aqueous-phase C4H4O6²⁻, singlet, protonated at alcohol O ×2; ligand, in any protonation state: L-tartrate | ωB97M-V/SMD//B3LYP-D4 with no outer waters | intrinsic atomic orbital charge on the most negative donor atom: -0.76 e | intrinsic atomic orbital charge on the most positive H: 0.388 e
aqueous H2P2O7²⁻, singlet, protonated at phosphoryl O ×2; ligand, in any protonation state: pyrophosphate | ωB97M-V/SMD//B3LYP-D4 with no outer waters | intrinsic atomic orbital charge on the most negative donor atom: -1.14 e | intrinsic atomic orbital charge on the most positive H: 0.428 e
aqueous C4H8NO4⁺ ion, singlet, protonated at amine N and carboxyl O ×2; ligand, in any protonation state: iminodiacetate | ωB97M-V/SMD//B3LYP-D4 with no outer waters | intrinsic atomic orbital charge on the most negative donor atom: -0.58 e | intrinsic atomic orbital charge on the most positive H: 0.440 e
aqueous C6H21N4³⁺, singlet, protonated at amine N ×3; ligand, in any protonation state: triethylenetetramine | ωB97M-V/SMD//B3LYP-D4 with no outer waters | intrinsic atomic orbital charge on the most negative donor atom: -0.54 e | intrinsic atomic orbital charge on the most positive H: 0.400 e
aqueous C4H6O5, singlet, protonated at alcohol O and carboxyl O ×2; ligand, in any protonation state: L-malate | ωB97M-V/SMD//B3LYP-D4 with no outer waters | intrinsic atomic orbital charge on the most negative donor atom: -0.63 e | intrinsic atomic orbital charge on the most positive H: 0.433 e
C2H4NO2⁻(aq), singlet, protonated at amide N; ligand, in any protonation state: acetohydroxamate | ωB97M-V/SMD//B3LYP-D4 with no outer waters | intrinsic atomic orbital charge on the most negative donor atom: -0.87 e | intrinsic atomic orbital charge on the most positive H: 0.310 e
aqueous C4H5O6⁻, singlet, protonated at alcohol O ×2 and carboxyl O; ligand, in any protonation state: L-tartrate | ωB97M-V/SMD//B3LYP-D4 with no outer waters | intrinsic atomic orbital charge on the most negative donor atom: -0.75 e | intrinsic atomic orbital charge on the most positive H: 0.432 e
aqueous-phase C6H7N3O2²⁻, singlet; ligand, in any protonation state: L-histidinate | ωB97M-V/SMD//B3LYP-D4 with no outer waters | intrinsic atomic orbital charge on the most negative donor atom: -0.79 e | intrinsic atomic orbital charge on the most positive H: 0.288 e
aqueous NH3, singlet | ωB97M-V/SMD//B3LYP-D4 with no outer waters | intrinsic atomic orbital charge on the most negative donor atom: -0.91 e | intrinsic atomic orbital charge on the most positive H: 0.304 e
aqueous C6H5NO2, singlet, protonated at ring N; ligand, in any protonation state: picolinate | ωB97M-V/SMD//B3LYP-D4 with no outer waters | intrinsic atomic orbital charge on the most negative donor atom: -0.73 e | intrinsic atomic orbital charge on the most positive H: 0.381 e
aqueous HBr, singlet | ωB97M-V/SMD//B3LYP-D4 with no outer waters | intrinsic atomic orbital charge on the most negative donor atom: -0.18 e | intrinsic atomic orbital charge on the most positive H: 0.179 e
aqueous C7H7N2⁺ ion, singlet, protonated at ring N ×2; ligand, in any protonation state: benzimidazole | ωB97M-V/SMD//B3LYP-D4 with no outer waters | intrinsic atomic orbital charge on the most negative donor atom: -0.32 e | intrinsic atomic orbital charge on the most positive H: 0.392 e
aqueous C6H4O2²⁻, singlet; ligand, in any protonation state: catecholate | ωB97M-V/SMD//B3LYP-D4 with no outer waters | intrinsic atomic orbital charge on the most negative donor atom: -0.92 e
aqueous NH3OH⁺, singlet, protonated at O on N and amine N; ligand, in any protonation state: hydroxylamine | ωB97M-V/SMD//B3LYP-D4 with no outer waters | intrinsic atomic orbital charge on the most negative donor atom: -0.45 e | intrinsic atomic orbital charge on the most positive H: 0.448 e
aqueous H2S, singlet; ligand, in any protonation state: sulfide | ωB97M-V/SMD//B3LYP-D4 with no outer waters | intrinsic atomic orbital charge on the most negative donor atom: -0.24 e | intrinsic atomic orbital charge on the most positive H: 0.122 e
aqueous C2H3O3⁻, singlet, protonated at alcohol O; ligand, in any protonation state: glycolate | ωB97M-V/SMD//B3LYP-D4 with no outer waters | intrinsic atomic orbital charge on the most negative donor atom: -0.77 e | intrinsic atomic orbital charge on the most positive H: 0.384 e
solute C2H2O4 in liquid H2O, singlet, protonated at carboxyl O ×2; ligand, in any protonation state: oxalate | ωB97M-V/SMD//B3LYP-D4 with no outer waters | intrinsic atomic orbital charge on the most negative donor atom: -0.55 e | intrinsic atomic orbital charge on the most positive H: 0.444 e
solute CH4N2S in liquid H2O, singlet; ligand, in any protonation state: thiourea | ωB97M-V/SMD//B3LYP-D4 with no outer waters | intrinsic atomic orbital charge on the most negative donor atom: -0.47 e | intrinsic atomic orbital charge on the most positive H: 0.351 e
solute HCl in liquid H2O, singlet | ωB97M-V/SMD//B3LYP-D4 with no outer waters | intrinsic atomic orbital charge on the most negative donor atom: -0.25 e | intrinsic atomic orbital charge on the most positive H: 0.247 e
aqueous C5H6N⁺, singlet; ligand, in any protonation state: pyridine | ωB97M-V/SMD//B3LYP-D4 with no outer waters | intrinsic atomic orbital charge on the most negative donor atom: -0.25 e | intrinsic atomic orbital charge on the most positive H: 0.392 e
aqueous C6H22N4⁴⁺, singlet, protonated at amine N ×4; ligand, in any protonation state: triethylenetetramine | ωB97M-V/SMD//B3LYP-D4 with no outer waters | intrinsic atomic orbital charge on the most negative donor atom: -0.46 e | intrinsic atomic orbital charge on the most positive H: 0.400 e
solute HNO2 in liquid H2O, singlet, protonated at O; ligand, in any protonation state: nitrite | ωB97M-V/SMD//B3LYP-D4 with no outer waters | intrinsic atomic orbital charge on the most negative donor atom: -0.44 e | intrinsic atomic orbital charge on the most positive H: 0.441 e